Computed values

r²SCAN gives PdAg4Au4 (space group I4/mmm) a plasma frequency of 6.65 eV, a rms Fermi velocity of 10.9 ×10⁵ m/s, a resistivity times mean free path of 12.7 ×10⁻¹⁶ Ω m², a lowest plasma frequency of 6.04 eV, a highest plasma frequency of 6.94 eV and a resistivity times mean free path along best axis of 12.0 ×10⁻¹⁶ Ω m². r²SCAN+rVV10 predicts that Tl2ThPuSe4 (space group P2/m) has a calculated band gap with spin-orbit coupling of 0.00 eV. r²SCAN+rVV10 predicts that Ba2ZnSbTe5 (space group Cmc21) (remark: metallic, and in good metals electrons carry most of the heat) has a bulk over shear modulus of 2.31, a longitudinal sound speed of 2.96 km/s, a transverse sound speed of 1.55 km/s, a mean sound speed of 1.74 km/s, a Debye temperature of 158 K and a minimum lattice thermal conductivity of 0.32 W/(m K). r²SCAN predicts that Co6InAs4 (space group P-6m2) has an electrons per atom (filled shells, Co 3d) of 8.0, a band centre from the Fermi level (filled shells, Co 3d) of -1.97 eV, an electrons per atom (filled shells, In 5s) of 1.2, a band centre from the Fermi level (filled shells, In 5s) of -5.72 eV, an electrons per atom (filled shells, In 5p) of 1.9 and an electrons per atom (filled shells, As 4s) of 1.6. r²SCAN + SOC gives CsKHgBr4 (space group P21/m) a valence spin splitting of 0.00 meV, a valence spin splitting coefficient α of 0.00 eV Å, a conduction spin splitting of 0.00 meV and a conduction spin splitting coefficient α of 0.00 eV Å. r²SCAN predicts that Pb2CuPuS5 (space group Cmc21) has a sizes of spin moments (with spin-orbit coupling, Cu) of 0.23 μB and a sizes of spin moments (with spin-orbit coupling, Pu) of 3.69 μB. r²SCAN+rVV10 gives HgC12N6H8Br2 (space group P-1) a nearest neighbours (C–H) of 1.08 Å, a nearest neighbours (N–N) of 1.30 Å, a nearest neighbours (C–N) of 1.33 Å and a nearest neighbours (Hg–Br) of 2.53 Å. r²SCAN predicts that HfPt2Zn3 (space group P6/mmm) has a shear modulus of 65.7 GPa, a Young's modulus of 175 GPa, a Poisson ratio of 0.33, a density of 13.4 g/cm³, a hydrostatic bulk modulus of 172 GPa and a universal anisotropy index of 0.26. HSE gives AgV2(P2O7)2 (space group P-1) a calculated band gap of 1.6 eV. HSE predicts that cubic rubidium hexafluorogermanate has a calculated least direct gap of 8.76 eV and a calculated band gap with spin-orbit coupling of 8.75 eV. r²SCAN shifted to the HSE06 gap + SOC predicts that BiCuGe2O6 (space group C2/c) has a refractive index at long wavelengths of 2.07, an electronic permittivity of 4.28, a refractive index at 589 nm of 2.19, a birefringence at long wavelengths of 0.114, a birefringence at 589 nm of 0.205 and an onset of direct absorption at 1 per μm of 2.40 eV. r²SCAN+rVV10 shifted to the HSE06 gap predicts that RbLi2PSe4 (space group I-42m) has a refractive index at long wavelengths of 2.18, an electronic permittivity of 4.75, a refractive index at 589 nm of 2.29, a birefringence at long wavelengths of 0.040, a birefringence at 589 nm of 0.046 and an onset of direct absorption at 1 per μm of 3.34 eV. r²SCAN shifted to the HSE06 gap predicts that KMg2ReN4 (space group Pmn21) has an onset of direct absorption at 1 per μm of 3.76 eV, a calculated onset above band gap of 0.24 eV, an onset of direct absorption at 10 per μm of 3.89 eV, a direct absorption at 589 nm of 0.00 per μm and an efficiency of an ideal solar cell 0.5 μm thick by direct absorption of 0.3 %. r²SCAN predicts that RbEuIrH6 (space group F-43m) has a mean Bader charge (Rb) of 0.76 e, a mean Bader charge (Eu) of 1.55 e, a mean Bader charge (Ir) of 0.05 e and a mean Bader charge (H) of -0.39 e. r²SCAN+rVV10 shifted to the HSE06 gap predicts that Rb2CeU2Se6 (space group C2/m) has a refractive index at long wavelengths of 2.81, an electronic permittivity of 7.88, a refractive index at 589 nm of 2.04, a birefringence at long wavelengths of 1.330, a birefringence at 589 nm of 0.316 and an onset of direct absorption at 1 per μm of 0.83 eV. r²SCAN gives Y4Ag2AuAl (space group R-3m) a field gradient Vzz (Ag) of 0.89 ×10²¹ V/m², a field gradient's asymmetry (Ag) of 0.00, a field gradient Vzz (Al) of -0.61 ×10²¹ V/m², a field gradient's asymmetry (Al) of 0.00, a quadrupole coupling size (Al) of 2.16 MHz and a highest NQR line (Al) of 0.649 MHz.